First-principles data

## rhombohedral Nb6Fe7 [R-3m]
DFT-PBEsol results
density ρ: 8.979 g/cm³
avg. NN distance rNN: 2.530 Å
a: 4.804 Å
unit-cell parameter c: 26.32 Å
avg. distance from Nb to its 14 NNs: 2.842 Å

## trigonal Al3PAs2(11-20) [P3m1], 5.9 Å thick layer
PET-OMAD-S+D3(BJ) (machine-learned potential) results
surface formation energy: 1.15 J/m^2

## monoclinic Bi2SeS2 [Pm]
PBEsol+D3(BJ) results
orientationally averaged effective hole mass (harmonic average): 0.265 m_e

## rhombohedral Si2CGe(11-20) [R3m], 10.0 Å thick layer
DFT-PBE results
calculated band gap: 0.00 eV

## orthorhombic SnSeS(110) [Imma], 13.5 Å thick layer
PBE+D3(BJ) results
electron affinity χ: 5.35 eV

## cubic Si3Ge5 [P-43m], neutral Ge_i, supercell of 32 atoms, under silicon-rich conditions
MACE-MPA-0 (machine-learned potential) results
formation energy: 2.77 eV

## WMoC [P3m1], (11-20) surface, 7.6 Å film
DFT-PBEsol results
avg. NN distance rNN: 2.060 Å
z_max − z_min of the slab's atomic positions: 6.210 Å
minimum nearest-neighbour distance: 2.022 Å

## monoclinic NaLiNb4O10 [C2/m]
BLYP results
density of states N(E) averaged over approximately EF ± 0.4 eV: 0.192 states/eV per atom

## GaAl5N5P [P3m1], Cd substituting for Al (site 2 of 5), 1 in 15
DFT (LDA) results
density of states N(E) averaged over approximately EF ± 0.4 eV: 0.029 states/eV per atom

## AgBP2S6 [C2], sheet, 1 layer
HSE06@PBE results
E_vac − E_VBM: 6.42 eV

## rhombohedral Hf3S5Se [R3], ultrathin sheet, 2 monolayers
DFT (LDA) results
CBM effective mass: 0.41 m_e

## tetragonal Ag2HgSiTe4(100) [I-42m], 6.3 Å thick layer
DFT-r2SCAN results
avg. NN distance rNN: 2.571 Å
z_max − z_min of the slab's atomic positions: 6.381 Å
minimum nearest-neighbour distance: 2.441 Å

## Na2LiGa3S3Se3 [P31m], (10-10) surface, 5.6 Å film
PBE+D3(BJ) results
remark: doubtful: the cells may differ in a second way, such as a distortion that only some of them made, so their differences needn't come from the stated change
E_vac − E_VBM: 5.36 eV

## Ta2NbRu9 [Cmmm]
DFT-r2SCAN results
a: 5.480 Å
cell length b: 16.44 Å
unit-cell parameter c: 3.879 Å

## trigonal indium(III) arsenide (InAs) [P3m1], neutral As_In, supercell size: 36 atoms
DFT-HSE06 results
total spin moment per cell: 0.000 μB
largest local magnetic moment (spin contribution): 0.000 μB

## FeTi2P2Cl2 [Cm]
DFT-PBEsol results
remark: doubtful
minimum nearest-neighbour distance: 2.132 Å